Simulation summary

Within r2SCAN+rVV10, HfI4 adsorbed on a full inhibitor layer of acetylacetone (enol) (bound by Hacac + NH2* → C5H7O2* + NH3; 3.4 per nm²), less one molecule per cell, on amorphous Si3N4 with surface densities of 4.3 NH2 and 4.3 NH per nm² (lateral cell area: 1.16 nm²) (remark: one patch of a glass that a learned potential made; the slab has a lower form) is found to have a nearest-neighbor distance from the molecule's Hf to inhibitor O of 2.07 Å, a height of the precursor's Hf relative to the undisturbed layer's topmost non-H atom of 1.8 Å and a net Bader charge on the adsorbed molecule of -0.05 e.
Tetrakis(tert-butoxo)hafnium adsorbed on a full inhibitor layer of acetic acid (bound by AcOH + OH* → C2H3O2* + H2O; 3.4 per nm²), less one molecule per cell, on amorphous SiO2 with 4.1 OH per nm² (1.45 nm² cell) was studied in r2SCAN+rVV10 (remark: one patch of a glass that a learned potential made; the slab has a lower form), where its nearest-neighbor distance from the molecule's Hf to inhibitor O equals 2.41 Å, its height of the precursor's Hf relative to the undisturbed layer's topmost non-H atom equals 1.0 Å and its net Bader charge on the adsorbed molecule equals 0.04 e.